Calculated properties

Crystal & Space group & Functional & Result \\
\hline
Cs2KI3 & P-3m1 & PET-MAD-S 1.6 (machine-learned potential) & G$_{H}$ 5.50 GPa; isotropic Young's modulus in the Voigt–Reuss–Hill (VRH) scheme 13.84 GPa; elastic stiffness constant C$_{11}$ 15.72 GPa; elastic stiffness constant C$_{12}$ 4.32 GPa; elastic stiffness constant C$_{13}$ 7.67 GPa; elastic stiffness constant C$_{33}$ 15.22 GPa \\
W$_{3}$PN$_{2}$ & R32, #155 & PET-OMAD-S (machine-learned potential) & G$_{H}$ 71.51 GPa; isotropic Young's modulus in the Voigt–Reuss–Hill (VRH) scheme 198.0 GPa; ω$_{max}$(Γ) of the simulation cell 521.8 1/cm; Poisson's ratio from the Hill-averaged bulk and shear moduli 0.385; polycrystalline longitudinal sound velocity 5.140 km s⁻¹; polycrystalline shear wave velocity 2.225 km s⁻¹ \\
magnesium copper tin antimonide (Mg$_{4}$Cu$_{4}$SnSb$_{3}$) & P-43m, #215 & PET-OMAD-S (machine-learned potential) & G$_{H}$ 39.59 GPa; isotropic Young's modulus in the Voigt–Reuss–Hill (VRH) scheme 99.66 GPa; ω$_{max}$(Γ) of the simulation cell 240.5 1/cm; excess enthalpy over a mechanical mixture of F-43m MgCuSn and F-43m MgCuSb -1.567 meV atom⁻¹; Poisson's ratio from the Hill-averaged bulk and shear moduli 0.259; polycrystalline longitudinal sound velocity 4.516 km s⁻¹ \\
hafnium zinc tin nitride (Hf$_{4}$ZnSnN$_{2}$) & P-6m2, #187 & SevenNet-l3i5 (machine-learned potential) & G$_{H}$ 56.75 GPa; isotropic Young's modulus in the Voigt–Reuss–Hill (VRH) scheme 151.1 GPa; elastic stiffness constant C$_{11}$ 233.6 GPa; elastic stiffness constant C$_{12}$ 132.6 GPa; elastic stiffness constant C$_{13}$ 102.7 GPa; elastic stiffness constant C$_{33}$ 208.0 GPa \\
Zr$_{4}$AgZn$_{3}$ intermetallic & P4/mmm, #123 & PET-OMat-S (machine-learned potential) & G$_{H}$ 33.73 GPa; isotropic Young's modulus in the Voigt–Reuss–Hill (VRH) scheme 91.24 GPa; elastic stiffness constant C$_{11}$ 121.8 GPa; elastic stiffness constant C$_{12}$ 92.00 GPa; elastic stiffness constant C$_{13}$ 94.61 GPa; elastic stiffness constant C$_{33}$ 121.8 GPa \\
calcium actinium gallium oxide (CaAcGaO$_{4}$) & I4mm, #107 & MACE-MPA-0 (machine-learned potential) & G$_{H}$ 61.58 GPa; isotropic Young's modulus in the Voigt–Reuss–Hill (VRH) scheme 159.7 GPa; elastic stiffness constant C$_{11}$ 201.6 GPa; elastic stiffness constant C$_{12}$ 106.5 GPa; elastic stiffness constant C$_{13}$ 97.10 GPa; elastic stiffness constant C$_{33}$ 177.1 GPa \\
ordered K$_{0.5}$Cs$_{0.5}$AlSi & P4mm, #99 & MACE-MPA-0 (machine-learned potential) & G$_{H}$ 11.16 GPa; isotropic Young's modulus in the Voigt–Reuss–Hill (VRH) scheme 27.38 GPa; elastic stiffness constant C$_{11}$ 50.19 GPa; elastic stiffness constant C$_{12}$ 11.90 GPa; elastic stiffness constant C$_{13}$ 11.61 GPa; elastic stiffness constant C$_{33}$ 13.14 GPa \\
Mo$_{2}$RhNi intermetallic & I4/mmm, #139 & DFT-PBEsol & G$_{H}$ 119.5 GPa; isotropic Young's modulus in the Voigt–Reuss–Hill (VRH) scheme 313.7 GPa; elastic stiffness constant C$_{11}$ 356.4 GPa; elastic stiffness constant C$_{12}$ 257.0 GPa; elastic stiffness constant C$_{13}$ 219.2 GPa; elastic stiffness constant C$_{33}$ 400.3 GPa \\
FeNi2ZnN & P4/mmm & DFT-PBEsol & G$_{H}$ 85.07 GPa; isotropic Young's modulus in the Voigt–Reuss–Hill (VRH) scheme 224.5 GPa; elastic stiffness constant C$_{11}$ 384.8 GPa; elastic stiffness constant C$_{12}$ 136.9 GPa; elastic stiffness constant C$_{13}$ 129.5 GPa; elastic stiffness constant C$_{33}$ 316.6 GPa \\
Nb$_{2}$Cr$_{3}$Mo intermetallic & R-3m, #166 & SevenNet-0 (machine-learned potential) & G$_{H}$ 37.61 GPa; isotropic Young's modulus in the Voigt–Reuss–Hill (VRH) scheme 106.4 GPa; ω$_{max}$(Γ) of the simulation cell 282.4 1/cm; excess enthalpy over a mechanical mixture of Fd-3m NbCr$_{2}$ and Fd-3m NbMo$_{2}$ 2.466 meV atom⁻¹; Poisson's ratio from the Hill-averaged bulk and shear moduli 0.415; polycrystalline longitudinal sound velocity 5.613 km s⁻¹ \\
MoCuAl$_{4}$ intermetallic & R-3m, #166 & PET-MAD-S 1.6 (machine-learned potential) & G$_{H}$ 25.99 GPa; isotropic Young's modulus in the Voigt–Reuss–Hill (VRH) scheme 71.90 GPa; elastic stiffness constant C$_{11}$ 116.2 GPa; elastic stiffness constant C$_{12}$ 89.52 GPa; elastic stiffness constant C$_{13}$ 98.23 GPa; elastic stiffness constant C$_{33}$ 126.3 GPa \\
Sn$_{4}$PbGeS$_{2}$Te$_{4}$ & Cm, #8 & PET-OMat-S (machine-learned potential) & G$_{H}$ 14.64 GPa; isotropic Young's modulus in the Voigt–Reuss–Hill (VRH) scheme 37.12 GPa; ω$_{max}$(Γ) of the simulation cell 225.7 1/cm; Poisson's ratio from the Hill-averaged bulk and shear moduli 0.268; polycrystalline longitudinal sound velocity 2.766 km s⁻¹; polycrystalline shear wave velocity 1.557 km s⁻¹ \\